We ran HSE06 on Ti5Ta (#189) (remark: doubtful: it includes the strain energy of another functional's geometry) and found that its E_form is 0.06 eV/atom.